ScNi₄Sn in F-43m, r2SCAN structure / hybrid DFT (HSE06) / ballistic conductance per unit area across the (001) plane: 0.489 ×10¹⁵ S/m² / ballistic conductance per unit area across the (110) plane: 0.525 ×10¹⁵ S/m² / ballistic conductance per unit area across the (111) plane: 0.533 ×10¹⁵ S/m²
As_2O≡Ga• centre near the interface of Al₂O₃ on Ga-terminated GaAs(001), 0.5 Å into the GaAs from interface 2, the lower cation-terminated (001) face of GaAs against Al2O3, total charge +1, reaction: Ga-H + H on an anion → bare Ga + H2 / hybrid DFT (HSE06) (remark: one path at one site in one model; not checked against measurements) / energy of the initial configuration referenced to the lone neutral dangling bond, a free H₂ molecule and a hole at the GaAs VBM: -1.31 eV / relative TS energy (reference: neutral dangling bond alone + H₂ gas + hole at E_v of GaAs): -0.42 eV / energy of the final state with respect to the bare neutral dangling bond, a free H₂ molecule and a hole at the GaAs valence band maximum: -0.71 eV